compound  case  functional  remark  frozen-atom removal energy (to take neutral SiF far away with every atom frozen) [eV]
hydrogen-terminated silicon (100)-(2×1) with singly capped dimer atoms and 0.8 × 10¹⁴ cm⁻² of fluorine in place of hydrogen  recoil ejection of SiF from the surface, kick along the outward normal to the group SiF as a whole, which has 3 Si-Si bonds to the surface and whose Si lies 1.51 Å below the highest atom, 1.18 nm² cell at 0 K  RPBE on r2SCAN geometries  the same calculation in r2SCAN missed its lab check on differences between elements' cohesive energies  5.70